DFT results

r2SCAN+rVV10 with PBEsol's Born charges and ε∞ run on perovskite-structured SrTiO3, (111) film at +1% biaxial strain, space group Cc, pseudocubic axes a ≤ b ≤ c, single domain at 0 K and fixed strain (remark: this method missed its lab check; functionals disagree on how polar it is; seems to include a switch that may be irreversible; the cell is polar, so this may be a frozen ferroelectric's response; r2SCAN+rVV10 missed a lab check of how strain shifts anatase's soft mode; omits the quantum motion that keeps real SrTiO3 non-polar) finished: through-thickness polarization induced by a 1 MV/cm field (polarity with the stronger response) = 35.44 μC/cm², out-of-plane energy storage density at 1 MV/cm (softer polarity) = 6.55 J/cm³
DFT (LDA) run on SrTiO3 in the perovskite structure with 1 La and 1 Al substituting for Sr and Ti, respectively, per 4 f.u., lowest arrangement found, (110) film clamped to the lattice of SrRuO3, space group P1, pseudocubic axes a ≤ b, single domain at 0 K and fixed strain (remark: the same calculation in r2SCAN+rVV10 missed its lab check; functionals disagree on how polar it is; for one orientation of the dopants; the cell is polar, so this may be a frozen ferroelectric's response; r2SCAN+rVV10 missed a lab check of how strain shifts anatase's soft mode; omits the quantum motion that keeps real SrTiO3 non-polar) finished: through-thickness polarization induced by a 1 MV/cm field (polarity with the stronger response) = 11.32 μC/cm², out-of-plane energy storage density at 1 MV/cm (softer polarity) = 4.68 J/cm³
r2SCAN+rVV10 with PBEsol's Born charges and ε∞ run on Al-doped rutile TiO2 with 2 Al replacing Ti and 1 O vacancy per 8 formula units, lowest arrangement found, (001) film at -1% biaxial strain, space group Cm, the ideal rutile cell's axes a ≤ b, single domain at 0 K and fixed strain (remark: this method missed its lab check; r2SCAN+rVV10 missed a lab check of how strain shifts anatase's soft mode; undoped rutile TiO2 comes out much too soft) finished: through-thickness polarization induced by a 1 MV/cm field (polarity with the stronger response) = 5.78 μC/cm², out-of-plane energy storage density at 1 MV/cm (softer polarity) = 2.90 J/cm³
r2SCAN+rVV10 with PBEsol's Born charges and ε∞ run on perovskite SrTiO3 with 1 Hf for Ti in 4 formula units, (110) film at -2% biaxial strain, space group P1, pseudocubic axes a ≤ b, single domain at 0 K and fixed strain (remark: this method missed its lab check; for one orientation of the dopants; seems to include a switch that may be irreversible; the cell is polar, so this may be a frozen ferroelectric's response; r2SCAN+rVV10 missed a lab check of how strain shifts anatase's soft mode; omits the quantum motion that keeps real SrTiO3 non-polar) finished: through-thickness polarization induced by a 1 MV/cm field (polarity with the stronger response) = 30.69 μC/cm², out-of-plane energy storage density at 1 MV/cm (softer polarity) = 2.28 J/cm³
DFT-PBEsol run on Sr-site-substituted SrTiO3 in the perovskite structure (3 Ba per 4 f.u.), lowest arrangement found, (110) film at -2% biaxial strain, space group Pmm2, pseudocubic axes a ≤ b, single domain at 0 K and fixed strain (remark: the same calculation in r2SCAN+rVV10 missed its lab check; for one orientation of the dopants; the cell is polar, so this may be a frozen ferroelectric's response; r2SCAN+rVV10 missed a lab check of how strain shifts anatase's soft mode; omits the quantum motion that keeps real SrTiO3 non-polar) finished: through-thickness polarization induced by a 1 MV/cm field (polarity with the stronger response) = 5.39 μC/cm², out-of-plane energy storage density at 1 MV/cm (softer polarity) = 2.88 J/cm³
r2SCAN+rVV10 with PBEsol's Born charges and ε∞ run on TiO2 (rutile), (101) film at +1% biaxial strain, space group P1, the ideal rutile cell's axes, single domain at 0 K and fixed strain (remark: this method missed its lab check; its symmetry isn't settled; r2SCAN+rVV10 missed a lab check of how strain shifts anatase's soft mode; undoped rutile TiO2 comes out much too soft) finished: through-thickness polarization induced by a 1 MV/cm field (polarity with the stronger response) = 27.43 μC/cm², out-of-plane energy storage density at 1 MV/cm (softer polarity) = 11.49 J/cm³
DFT-PBEsol run on rutile TiO2 with 1 Hf for Ti in 8 formula units, (001) film at +2% biaxial strain, space group P1, the ideal rutile cell's axes a ≤ b, single domain at 0 K and fixed strain (remark: the same calculation in r2SCAN+rVV10 missed its lab check; functionals disagree on how polar it is; the cell is polar, so this may be a frozen ferroelectric's response; r2SCAN+rVV10 missed a lab check of how strain shifts anatase's soft mode; undoped rutile TiO2 comes out much too soft) finished: through-thickness polarization induced by a 1 MV/cm field (polarity with the stronger response) = 18.48 μC/cm², out-of-plane energy storage density at 1 MV/cm (softer polarity) = 8.56 J/cm³
r2SCAN+rVV10 with PBEsol's Born charges and ε∞ run on TiO2 (rutile), (101) film clamped to the lattice of WO2, space group P1, the ideal rutile cell's axes, single domain at 0 K and fixed strain (remark: this method missed its lab check; r2SCAN+rVV10 missed a lab check of how strain shifts anatase's soft mode; undoped rutile TiO2 comes out much too soft) finished: through-thickness polarization induced by a 1 MV/cm field (polarity with the stronger response) = 9.03 μC/cm², out-of-plane energy storage density at 1 MV/cm (softer polarity) = 4.53 J/cm³
DFT (LDA) run on Al-doped rutile TiO2 with 2 Al replacing Ti and 1 O vacancy per 16 formula units, lowest arrangement found, (110) film strained 50% of the way to the lattice of RuO2, space group Cm, the ideal rutile cell's axes a ≤ b, single domain at 0 K and fixed strain (remark: the same calculation in r2SCAN+rVV10 missed its lab check; the rutile cell can't hold a distortion that may lower it; for one orientation of the dopants; the cell is polar, so this may be a frozen ferroelectric's response; r2SCAN+rVV10 missed a lab check of how strain shifts anatase's soft mode; undoped rutile TiO2 comes out much too soft) finished: through-thickness polarization induced by a 1 MV/cm field (polarity with the stronger response) = 8.09 μC/cm², out-of-plane energy storage density at 1 MV/cm (softer polarity) = 4.10 J/cm³
DFT-PBEsol run on TiO2 (rutile), (101) film strained 50% of the way to the lattice of MoO2, space group P1, the ideal rutile cell's axes, single domain at 0 K and fixed strain (remark: the same calculation in r2SCAN+rVV10 missed its lab check; seems to include a switch that may be irreversible; r2SCAN+rVV10 missed a lab check of how strain shifts anatase's soft mode; undoped rutile TiO2 comes out much too soft) finished: through-thickness polarization induced by a 1 MV/cm field (polarity with the stronger response) = 38.41 μC/cm², out-of-plane energy storage density at 1 MV/cm (softer polarity) = 16.49 J/cm³
DFT (LDA) run on perovskite-structured BaTiO3, (110) film at 0% biaxial strain, space group R3m, pseudocubic axes a ≤ b, single domain at 0 K and fixed strain (remark: the same calculation in r2SCAN+rVV10 missed its lab check; seems to include a switch that may be irreversible; the cell is polar, so this may be a frozen ferroelectric's response; r2SCAN+rVV10 missed a lab check of how strain shifts anatase's soft mode) finished: through-thickness polarization induced by a 1 MV/cm field (polarity with the stronger response) = 52.53 μC/cm², out-of-plane energy storage density at 1 MV/cm (softer polarity) = 3.77 J/cm³
DFT-PBEsol run on perovskite SrTiO3 with 4 Ca for Sr in 8 formula units, one quasi-random cell, (001) film clamped to the lattice of LaNiO3, space group Pm, pseudocubic axes a ≤ b, single domain at 0 K and fixed strain (remark: the same calculation in r2SCAN+rVV10 missed its lab check; the perovskite cell's tilts and polarity may come from its cation order; for one orientation of the dopants; the cell is polar, so this may be a frozen ferroelectric's response; r2SCAN+rVV10 missed a lab check of how strain shifts anatase's soft mode; omits the quantum motion that keeps real SrTiO3 non-polar) finished: through-thickness polarization induced by a 1 MV/cm field (polarity with the stronger response) = 4.37 μC/cm², out-of-plane energy storage density at 1 MV/cm (softer polarity) = 2.28 J/cm³
DFT-PBEsol run on Al-doped rutile TiO2 with 2 Al replacing Ti and 1 O vacancy per 16 formula units, lowest arrangement found, (100) film at -2% biaxial strain, space group Cm, the ideal rutile cell's axes, single domain at 0 K and fixed strain (remark: the same calculation in r2SCAN+rVV10 missed its lab check; the rutile cell can't hold a distortion that may lower it; the cell is polar, so this may be a frozen ferroelectric's response; r2SCAN+rVV10 missed a lab check of how strain shifts anatase's soft mode; undoped rutile TiO2 comes out much too soft) finished: through-thickness polarization induced by a 1 MV/cm field (polarity with the stronger response) = 8.68 μC/cm², out-of-plane energy storage density at 1 MV/cm (softer polarity) = 4.00 J/cm³
DFT-PBEsol run on SrTiO3 in the perovskite structure with 1 La and 1 Al substituting for Sr and Ti, respectively, per 4 f.u., lowest arrangement found, (001) film clamped to the lattice of LaNiO3, space group P2, pseudocubic axes a ≤ b, single domain at 0 K and fixed strain (remark: the same calculation in r2SCAN+rVV10 missed its lab check; for one orientation of the dopants; r2SCAN+rVV10 missed a lab check of how strain shifts anatase's soft mode; omits the quantum motion that keeps real SrTiO3 non-polar) finished: through-thickness polarization induced by a 1 MV/cm field (polarity with the stronger response) = 7.08 μC/cm², out-of-plane energy storage density at 1 MV/cm (softer polarity) = 3.44 J/cm³
DFT-PBEsol run on perovskite SrTiO3 with 1 La for Sr and 1 Al for Ti in 4 formula units, lowest arrangement found, (111) film at 0% biaxial strain, space group P1, pseudocubic axes a ≤ b ≤ c, single domain at 0 K and fixed strain (remark: the same calculation in r2SCAN+rVV10 missed its lab check; functionals disagree on how polar it is; for one orientation of the dopants; seems to include a switch that may be irreversible; the cell is polar, so this may be a frozen ferroelectric's response; r2SCAN+rVV10 missed a lab check of how strain shifts anatase's soft mode; omits the quantum motion that keeps real SrTiO3 non-polar) finished: through-thickness polarization induced by a 1 MV/cm field (polarity with the stronger response) = 15.05 μC/cm², out-of-plane energy storage density at 1 MV/cm (softer polarity) = 5.51 J/cm³
DFT (LDA) run on Al-substituted rutile TiO2 with interstitial hydrogen (8-f.u. supercell, 1 Al_Ti, 1 H_i), lowest arrangement found, (101) film clamped to the lattice of RuO2, space group P1, the ideal rutile cell's axes, single domain at 0 K and fixed strain (remark: the same calculation in r2SCAN+rVV10 missed its lab check; for one orientation of the dopants; r2SCAN+rVV10 missed a lab check of how strain shifts anatase's soft mode; undoped rutile TiO2 comes out much too soft) finished: through-thickness polarization induced by a 1 MV/cm field (polarity with the stronger response) = 9.88 μC/cm², out-of-plane energy storage density at 1 MV/cm (softer polarity) = 4.85 J/cm³
DFT (LDA) run on Al-doped rutile TiO2 with 2 Al replacing Ti and 1 O vacancy per 8 formula units, lowest arrangement found, (110) film clamped to the lattice of SnO2, space group P1, the ideal rutile cell's axes a ≤ b, single domain at 0 K and fixed strain (remark: the same calculation in r2SCAN+rVV10 missed its lab check; the cell is polar, so this may be a frozen ferroelectric's response; r2SCAN+rVV10 missed a lab check of how strain shifts anatase's soft mode; undoped rutile TiO2 comes out much too soft) finished: through-thickness polarization induced by a 1 MV/cm field (polarity with the stronger response) = 4.09 μC/cm², out-of-plane energy storage density at 1 MV/cm (softer polarity) = 2.06 J/cm³
DFT-PBEsol run on rutile TiO2 with 1 Al for Ti and 1 Ta for Ti in 8 formula units, lowest arrangement found, (101) film clamped to the lattice of MoO2, space group P1, the ideal rutile cell's axes, single domain at 0 K and fixed strain (remark: the same calculation in r2SCAN+rVV10 missed its lab check; for one orientation of the dopants; r2SCAN+rVV10 missed a lab check of how strain shifts anatase's soft mode; undoped rutile TiO2 comes out much too soft) finished: through-thickness polarization induced by a 1 MV/cm field (polarity with the stronger response) = 9.37 μC/cm², out-of-plane energy storage density at 1 MV/cm (softer polarity) = 4.32 J/cm³
DFT-PBEsol run on rs-MgO (16-f.u. supercell, 2 Mg replaced with Be), one quasi-random cell, (111) film at -1% biaxial strain, space group P1, pseudocubic axes a ≤ b ≤ c, single domain at 0 K and fixed strain (remark: not checked against measurements; r2SCAN+rVV10 missed a lab check of how strain shifts anatase's soft mode; r2SCAN+rVV10 misses the rise in permittivity seen in real (Be,Mg)O films) finished: through-thickness polarization induced by a 1 MV/cm field (polarity with the stronger response) = 0.79 μC/cm², out-of-plane energy storage density at 1 MV/cm (softer polarity) = 0.40 J/cm³
r2SCAN+rVV10 with PBEsol's Born charges and ε∞ run on Al-doped rutile TiO2 with 2 Al replacing Ti and 1 O vacancy per 8 formula units, lowest arrangement found, (101) film strained 50% of the way to the lattice of IrO2, space group P1, the ideal rutile cell's axes, single domain at 0 K and fixed strain (remark: this method missed its lab check; r2SCAN+rVV10 missed a lab check of how strain shifts anatase's soft mode; undoped rutile TiO2 comes out much too soft) finished: through-thickness polarization induced by a 1 MV/cm field (polarity with the stronger response) = 5.22 μC/cm², out-of-plane energy storage density at 1 MV/cm (softer polarity) = 2.60 J/cm³
DFT-PBEsol run on Al-doped rutile TiO2 with 2 Al replacing Ti and 1 O vacancy per 16 formula units, lowest arrangement found, (110) film strained 50% of the way to the lattice of IrO2, space group Cm, the ideal rutile cell's axes a ≤ b, single domain at 0 K and fixed strain (remark: the same calculation in r2SCAN+rVV10 missed its lab check; the rutile cell can't hold a distortion that may lower it; for one orientation of the dopants; the cell is polar, so this may be a frozen ferroelectric's response; r2SCAN+rVV10 missed a lab check of how strain shifts anatase's soft mode; undoped rutile TiO2 comes out much too soft) finished: through-thickness polarization induced by a 1 MV/cm field (polarity with the stronger response) = 5.91 μC/cm², out-of-plane energy storage density at 1 MV/cm (softer polarity) = 2.95 J/cm³
r2SCAN+rVV10 with PBEsol's Born charges and ε∞ run on rock-salt MgO with 4 Be for Mg in 16 formula units, one quasi-random cell, (001) film at +1% biaxial strain, space group P1, pseudocubic axes a ≤ b, single domain at 0 K and fixed strain (remark: not checked against measurements; r2SCAN+rVV10 missed a lab check of how strain shifts anatase's soft mode; r2SCAN+rVV10 misses the rise in permittivity seen in real (Be,Mg)O films) finished: through-thickness polarization induced by a 1 MV/cm field (polarity with the stronger response) = 0.73 μC/cm², out-of-plane energy storage density at 1 MV/cm (softer polarity) = 0.37 J/cm³
DFT (LDA) run on Mg-doped rutile TiO2 with 1 Mg replacing Ti and 1 O vacancy per 8 formula units, lowest arrangement found, (110) film clamped to the lattice of RuO2, space group P1, the ideal rutile cell's axes a ≤ b, single domain at 0 K and fixed strain (remark: the same calculation in r2SCAN+rVV10 missed its lab check; for one orientation of the dopants; the cell is polar, so this may be a frozen ferroelectric's response; r2SCAN+rVV10 missed a lab check of how strain shifts anatase's soft mode; undoped rutile TiO2 comes out much too soft) finished: through-thickness polarization induced by a 1 MV/cm field (polarity with the stronger response) = 7.75 μC/cm², out-of-plane energy storage density at 1 MV/cm (softer polarity) = 3.94 J/cm³
DFT-PBEsol run on La-doped rutile TiO2 with 2 La replacing Ti and 1 O vacancy per 8 formula units, lowest arrangement found, (110) film clamped to the lattice of SnO2, space group P1, the ideal rutile cell's axes a ≤ b, single domain at 0 K and fixed strain (remark: the same calculation in r2SCAN+rVV10 missed its lab check; the rutile cell is probably only metastable; the rutile cell is partly reconstructed; functionals disagree on how polar it is; for one orientation of the dopants; r2SCAN+rVV10 missed a lab check of how strain shifts anatase's soft mode; undoped rutile TiO2 comes out much too soft) finished: through-thickness polarization induced by a 1 MV/cm field (polarity with the stronger response) = 1.26 μC/cm², out-of-plane energy storage density at 1 MV/cm (softer polarity) = 0.63 J/cm³